Simulation summary

* intermetallic BaSr2CaPt (P4/mmm): r2SCAN ρ(300 K) 28.1 μΩ cm
* intermetallic Ru2PtIn (I4/mmm): r2SCAN ρ(300 K) 27.3 μΩ cm
* Ti2B (R3m): r2SCAN ρ(300 K) 69.7 μΩ cm
* intermetallic CaNi2Al (R-3m), with the lattice vectors of CaNi2Ga: r2SCAN ρ(300 K) 11.8 μΩ cm
* VTa3CN3 (P3m1): PBEsol ρ(300 K) 26.5 μΩ cm
* intermetallic MgTiAu2 (P6_3/mmc), with the lattice vectors of MgScAu2: r2SCAN (remark: doubtful) ρ(300 K) 152.3 μΩ cm
* Ta2MoAlN2 (tantalum molybdenum aluminum nitride) (P4/nmm): r2SCAN ρ(300 K) 24.6 μΩ cm
* Ti2IrSi2 (P4/mbm): PBEsol (remark: doubtful) ρ(300 K) 87.6 μΩ cm